First-principles data

When an Al substitutional complexed with an Au substitutional in diamond cubic elemental silicon (M_tot = 1 μ_B at q = +1, M_tot = 2 μ_B at q = 0) is calculated with HISS (remark: the spin is unsure; such values missed their lab check), the energy released on relaxing charge state +1 from the equilibrium geometry of charge state 0 to its own is 0.09 eV, the electron–phonon coupling strength (Huang–Rhys factor) in charge state +1, from the geometry of charge state 0 is 6.0, the effective phonon energy ħΩ in charge state +1, along the +1/0 configuration coordinate is 16 meV, the energy released on relaxing charge state 0 from the equilibrium geometry of charge state +1 to its own is 0.11 eV, the electron–phonon coupling strength (Huang–Rhys factor) in charge state 0, from the geometry of charge state +1 is 6.8 and the effective phonon energy ħΩ in charge state 0, along the +1/0 configuration coordinate is 16 meV. We ran rev-vdW-DF2 on the decomposition of chemisorbed or physisorbed SiI2CH2CHCH2 to surface-bound SiICH2CHCH2 and I on Ni/Si-terminated NiSi(111) (remark: not checked against measurements; the surface itself rearranges) and found that its reaction energy for separately adsorbed reactants and products is -0.59 eV. When the aqueous cleavage of the Si-C bond of Si(OH)3-CH2SiH3 (a cluster model of SiC or SiCO) by HF with H3O⁺ (3 further explicit waters, etchant at 1 mol/L, its parts already together, dissociative path) is calculated with PBE0-D3(BJ)/SMD//B3LYP-D4 (remark: this method missed its lab check), the activation free energy at 25 °C (largest rise from the reactants or any earlier minimum) is 145.1 kJ/mol and the log10 of the pseudo-first-order Eyring rate constant per bond in s⁻¹ at 25 °C and 1 mol/L preassociated etchant is -12.6. We ran transition-state theory on ωB97M-V//r²SCAN+rVV10 on the reaction Al(CH3)3(g) + H* → Al(CH3)2* + CH4(g) (exchange with a surface group; the molecule's C atom bonds to the surface group's H atom, and the rest of the molecule stays on the surface) at a surface P atom on H:GaP(001)-2×2 (each dimer carrying one hydrogen atom, supercell area 1.18 nm²) (remark: not checked against measurements) and found that its lg(r/s⁻¹) per free surface site, gas → TS, 1 Torr, 400 °C is -0.9, its lg(r/s⁻¹) per free surface site, gas → TS, 1 Torr, 550 °C is -0.7, its lg(r/s⁻¹) per free surface site, gas → TS, 1 Torr, 700 °C is -0.5, its log10 of the rate constant in s⁻¹ from the adsorbed state at 400 °C is 4.2, its log10 of the rate constant in s⁻¹ from the adsorbed state at 550 °C is 5.7 and its log10 of the rate constant in s⁻¹ from the adsorbed state at 700 °C is 6.8. We ran transition-state theory on r²SCAN+rVV10 on tetrakis(dimethylamido)hafnium adsorbed on a full inhibitor layer of butanal (bound by butanal + H* → C4H9O*; 3.0 per nm²) on hydroxylated (-111) surface of monoclinic ZrO2, with 4.5 bridging OH groups per nm² (cell footprint 1.33 nm², gas pressure set to 10 Pa) (remark: not checked against measurements; with estimated vibrations) and found that its log10(equilibrium coverage) of the molecularly adsorbed species at 250 °C, as a fraction of sites and with reactions neglected is -8.4. When gaseous IrF3(NH2)⁺ (triplet, cation of: amidotrifluoroiridium) is calculated with ωB97X-D3(BJ) (remark: a ground state's spin is unsure), the ∠(F–Ir–N)_max is 180 degrees. When SiH3OC(CH3)(CHC(CH3)(O))* → acac* + SiH3* on Ir(211) (acac: acetylacetonate) is calculated with rev-vdW-DF2 (remark: this method missed its lab check; the path may rise further; the barrier may be far too high, as the path may not begin at the reactant's lowest pose; it probably has a faster way to split; only an estimate, as no saddle converged; a reactant or product has no intact minimum; further bonds break past the saddle), the transition-state energy relative to the gas-phase reactant is -2.47 eV. When a Mg substitutional on Si in beta-trisilicon tetranitride (charge -1, spin 1/2, about Cs symmetry, nucleus: Si with 4 N at 1.64 to 1.77 Å, 3.52 Å from the atom with the most spin, mean of 2 alike) is calculated with DD-PBE0 on HSE06 geometries (remark: the isotropic part lacks core polarization), the isotropic HFCC of ²⁹Si is 3.29 MHz and the anisotropic ²⁹Si hyperfine constant b (A∥ = a + 2b) is -0.39 MHz.